Computed values

Mg₃Zn₅O₈ (magnesium zinc oxide) (space group P3m1), +2% (112̄0) biaxial strain / MACE-MPA-0+D3(BJ) (machine-learned potential) / strain energy: 5.487 meV atom⁻¹ / mean in-plane stress (negative in compression): 3.707 GPa
Zn2TeS (space group P-4m2) / PET-OMAD-S (machine-learned potential) / lowest optical phonon frequency at Γ (imaginary shown as negative): 67.77 cm⁻¹
hexagonal Ta5Si3 (space group P63/mcm) / DFT (PBE) / ΔHf: -0.5 eV atom⁻¹ [observed: Ta5Si3 (I4/mcm): formation enthalpy -334.9 kJ/mol]
WMoP₂As₂ (space group Cm), +2% biaxial strain in (100), no Poisson relaxation / DFT (r2SCAN) / N(E) within ~0.2 eV of EF: 0.183 states/eV per atom / strain energy: 14.93 meV atom⁻¹ / mean in-plane stress (negative in compression): 7.335 GPa
intermetallic AgCuCoSn (space group F4̄3m), 7.5 GPa / SevenNet-0 (machine-learned potential) / mean atomic volume: 15 Å3/atom
Ga₃SbAs₂ (space group I4̄m2) / DFT (LDA) / bulk modulus B0: 65 GPa
KLiBi₂O₆ (potassium lithium bismuth oxide) (space group R3) / SevenNet-0+D3(BJ) (machine-learned potential) / lowest optical phonon frequency at Γ (imaginary shown as negative): 124.8 cm⁻¹
Ga₆SbBi₅ (space group Cm), under uniaxial strain of -1.5% in the [010] direction / DFT (r2SCAN) (remark: doubtful) / N(E) within ~0.4 eV of EF: 0.057 states/eV per atom
LiNbMoO₆ (lithium niobium molybdenum oxide) (space group R3) / DFT (PBEsol) (remark: doubtful: it includes the strain energy of another functional's geometry) / ΔHf: -2.3 eV atom⁻¹
InAlSb2 (space group R3m), -3% uniaxial strain along [0001], other dimensions held / DFT (PBE) / average nearest-neighbor distance: 2.704 Å / min. Sb–1NN distance: 2.645 Å / maximum first-shell Sb–neighbour separation r_max: 2.818 Å
MgCd3Zn2O6 (space group Cm) / SevenNet-l3i5 (machine-learned potential) / bulk modulus B0: 105 GPa
Ba₃ZrNb₂O₉ (barium zirconium niobium oxide) (space group P4/mmm) / MACE-MPA-0 (machine-learned potential) / GH: 75.63 GPa / isotropic Young's modulus in the Voigt–Reuss–Hill (VRH) scheme: 195.0 GPa / Poisson's ratio from the Hill-averaged bulk and shear moduli: 0.289 / longitudinal sound velocity vl (polycrystalline): 6.372 km s⁻¹ / polycrystalline transverse sound velocity: 3.470 km s⁻¹ / Debye temperature from elastic wave velocities: 470.6 K
ZrNiSi2 (space group Pmn21), +0.5% biaxial strain in the (001) plane / MACE-MPA-0 (machine-learned potential) / strain energy: 0.565 meV atom⁻¹ / mean in-plane stress (negative in compression): 1.280 GPa
IrCoSi₂ (iridium cobalt silicide) (space group P2₁), +2% [100] uniaxial strain, lateral dimensions fixed / DFT (PBEsol) / average nearest-neighbor distance: 2.374 Å / min. Co–1NN distance: 2.334 Å / maximum first-shell Co–neighbour separation r_max: 2.914 Å
MoPtSe4 (space group P-6m2) / rev-vdW-DF2 (remark: doubtful: it includes the strain energy of another functional's geometry) / ΔHf: -0.2 eV atom⁻¹
KBaTi₂O₆ (potassium barium titanium oxide) (space group P4/mmm), +2.4% (001) biaxial strain / DFT (LDA) / N(E) within ~0.2 eV of EF: 0.498 states/eV per atom / strain energy: 13.97 meV atom⁻¹ / mean in-plane stress (negative in compression): 7.755 GPa